DFT results

formula & space group & method & result \\
\hline
In1 Ni4 & #74 & MACE-MPA-0 (machine-learned potential) & enthalpy of formation 0.00 eV per atom \\
Ga3 La1 & #139 & r²SCAN+SOC & average DOS within approximately ±0.4 eV of the Fermi level 0.537 states/eV per atom \\